Crystal	Case	Theory	Remark	Result
SiO₂(101) (α-cristobalite, 4.9 single silanols/nm²)	reaction O-SiH2(NEt2)* + NH3 → O-SiH(NH2)(NEt2)* + H2 (co-reactant's ligand exchange; following O-H* + SiH2(NEt2)2 → O-SiH2(NEt2)* + HNEt2; the grafted Si is bonded to one O of the surface), simulation cell of area 1.63 nm²	transition-state theory on RPBE//r2SCAN+rVV10	r2SCAN+rVV10 missed its lab check on barriers; a higher saddle may lie on the way	log10 of the pseudo-first-order rate constant (s⁻¹) for reaction of a free site with the gas at 1 Torr and 100 °C -14.3; log10 of the pseudo-first-order rate constant (s⁻¹) for reaction of a free site with the gas at 1 Torr and 200 °C -11.0; log10 of the pseudo-first-order rate constant (s⁻¹) for reaction of a free site with the gas at 1 Torr and 300 °C -8.8; log10 of the pseudo-first-order rate constant (s⁻¹) for reaction of a free site with the gas at 1 Torr and 400 °C -7.2; log10 surface reaction rate constant (s⁻¹, from the adsorbed state, 100 °C) -7.6; log10 surface reaction rate constant (s⁻¹, from the adsorbed state, 200 °C) -3.5
Ge(111), with one F on each top Ge atom	etch step (*Ge)3GeF + HCl(g) → (*Ge)2GeClF + *GeH (HCl breaking the Ge-Ge back bond), 1.25 nm² cell	transition-state theory on HSE06-D3(BJ)//r2SCAN+rVV10	r2SCAN+rVV10 missed its lab check on barriers	log10 of the rate of passing over the activation barrier in s⁻¹ per available site, gas reactant at 1 Torr, 25 °C -22.5; log10 of the rate of passing over the activation barrier in s⁻¹ per available site, gas reactant at 1 Torr, 250 °C -11.7; log10 of the rate of passing over the activation barrier in s⁻¹ per available site, gas reactant at 1 Torr, 600 °C -5.8; log10 k_ads→TS (s⁻¹) at 25 °C, adsorbed state as reactant -14.8